Simulation summary

1. (11-20) trigonal Sc-Hf-Ir compound Sc2HfIr2 surface (P-3m1), film 6.7 angstroms in thickness: hybrid DFT (HSE06) work function 3.79 eV
2. La2ScZn (P4mm), (110) surface, 7.5 Å film: DFT (r2SCAN) work function 2.97 eV
3. orthorhombic SrNbO3 (strontium niobium oxide) (Pnma), (001) slab, film 5.7 angstroms in thickness: DFT (r2SCAN) work function 2.52 eV
4. (111) cubic Pd-Zn compound PdZn3 surface (Pm-3m), film 4.4 angstroms in thickness: OFR2 work function 4.42 eV
5. Ta5Mo4Pt (P4/mmm), (110) surface, 9.1 Å film: r2SCAN+SOC work function 4.67 eV
6. Ta2Mo5 (R-3m), (10-11) surface, 3.8 Å film: HSE12s work function 4.12 eV
7. orthorhombic Zr2CuGe4 (zirconium copper germanide) (Cmcm), (001) slab, film 9.4 angstroms in thickness: DFT (r2SCAN) work function 4.34 eV
8. V3Cr2 (I4/mmm), (001) surface, 7.3 Å film: DFT (PBEsol) work function 4.04 eV
9. (101) tetragonal W-Ru-Al compound WRu5Al4 surface (P4/mmm), film 11.7 angstroms in thickness: DFT (PBEsol) work function 4.08 eV
10. Ti3Co5Al2 (P4/mmm), (110) surface, 8.2 Å film: r2SCAN+rVV10 (remark: doubtful) work function 4.52 eV
11. (10-10) hexagonal Sc-Rh-In compound Sc3Rh2In3 surface (P-62m), film 19.2 angstroms in thickness: DFT (r2SCAN) work function 3.48 eV
12. (001) orthorhombic V-Rh compound VRh2 surface (Pnma), film 15.3 angstroms in thickness: DFT (r2SCAN) work function 4.36 eV
13. (100) tetragonal W-Ru-Pt compound W2RuPt surface (I4/mmm), film 7.8 angstroms in thickness: hybrid DFT (HSE06) work function 4.77 eV
14. Au3In2Bi (Cmcm), (010) surface, 3.8 Å film: hybrid DFT (HSE06) work function 3.97 eV
15. (10-10) hexagonal Sc-Ir-Ga compound ScIrGa surface (P-62m), film 12.1 angstroms in thickness: DFT (r2SCAN) work function 3.51 eV
16. (100) tetragonal La-Pd-Sn compound LaPd4Sn2 surface (P42/mnm), film 8.0 angstroms in thickness: MS0 work function 3.84 eV